Calculated properties

1. LiHg$_{3}$ (space group P6$_{3}$/mmc), (0001)-oriented surface, 9.6 Å film: r²SCAN (remark: doubtful) density of states within about 0.2 eV of the Fermi level 0.380 states/eV per atom
2. Ag$_{3}$Sn (space group Pmmn), (100)-oriented surface, 9.5 Å film: GGA-PBE density of states within about 0.2 eV of the Fermi level 0.239 states/eV per atom
3. ZrC, (001)-cut slab, about 9 Å thick, with Hf for the outermost Zr: revPBE density of states within about 0.2 eV of the Fermi level 0.156 states/eV per atom
4. Zr$_{2}$CS MAX phase, (11$\bar{2}$0)-oriented surface, 6.8 Å film: LDA density of states within about 0.2 eV of the Fermi level 0.541 states/eV per atom
5. Fe2P-type Pd$_{2}$Ge: GGA-PBE density of states within about 0.2 eV of the Fermi level 0.217 states/eV per atom
6. RuAl$_{2}$ (space group P$\bar{3}$m1), (10$\bar{1}$0)-oriented surface, 19.8 Å film: r²SCAN density of states within about 0.2 eV of the Fermi level 0.539 states/eV per atom
7. MnZnTe2, (10-10) film, about 11 Å thick, with Se for the outermost Te: GGA-PBE density of states within about 0.2 eV of the Fermi level 0.313 states/eV per atom, spin polarisation near the Fermi level 6.99 %, largest spin moment on one atom 4.207 μB
8. NiAl$_{4}$ (space group I4/m), (001)-oriented surface, 7.7 Å film: GGA-PBE (remark: doubtful) density of states within about 0.2 eV of the Fermi level 0.281 states/eV per atom
9. ordered TaAs$_{0.5}$P$_{0.5}$ (space group Imm2), (010)-oriented surface, 6.8 Å film: PBE+SOC density of states within about 0.2 eV of the Fermi level 0.536 states/eV per atom
10. Fe$_{3}$Ni$_{2}$ (space group C2/m), (100)-oriented surface, 11.6 Å film: GGA-PBEsol density of states within about 0.2 eV of the Fermi level 1.059 states/eV per atom, spin polarisation near the Fermi level -67.23 %, largest spin moment on one atom 2.751 μB
11. RhPb2 (space group I4/mcm), (101) surface, 4.4 Å film: RPBE density of states within about 0.2 eV of the Fermi level 0.808 states/eV per atom
12. RhCo (space group R$\bar{3}$m): r²SCAN density of states within about 0.2 eV of the Fermi level 1.183 states/eV per atom, mean Fermi velocity 3.521 10⁵ m/s, spin polarisation near the Fermi level -23.89 %, largest spin moment on one atom 2.055 μB
13. h-TiAl$_{2}$, (100)-oriented surface, 3.9 Å film: GGA-PBEsol density of states within about 0.2 eV of the Fermi level 0.791 states/eV per atom
14. TiPtSe$_{3}$Te (space group Pm), 2D slab, 2 layers: rev-vdW-DF2 density of states within about 0.2 eV of the Fermi level 0.250 states/eV per atom
15. CoCuAl$_{2}$ (space group Pmn2$_{1}$): GGA-PBE density of states within about 0.2 eV of the Fermi level 0.464 states/eV per atom
16. TiSiGe (space group F222): GGA-PBEsol density of states within about 0.2 eV of the Fermi level 0.364 states/eV per atom